With ωB97X-D3(BJ), we obtain for gas-phase ligand exchange between Hf(CH3)3I and Al(CH3)3 to form Hf(CH3)4 and Al(CH3)2I a Hf-I distance (reacting bond in the first reactant) of 2.70 Å, a Hf-I Mayer bond order (reacting bond in the first reactant) of 1.05, a Hirshfeld charge on the Hf in the first reactant of 0.70 e, a Al-C distance (reacting bond in the second reactant) of 1.96 Å, a Al-C Mayer bond order (reacting bond in the second reactant) of 1.05 and a Hirshfeld charge on the Al in the second reactant of 0.59 e.